Q: What does optB86b-vdW give for TiNb₂Ni₂Ru (space group I4/mmm) (remark: doubtful: it includes the strain energy of another functional's geometry)?
A: The ΔH_mix relative to TiNb₂Ru₃ (P4/mmm) and TiNb₂Ni₃ (P4/mmm) is -14.55 meV atom⁻¹.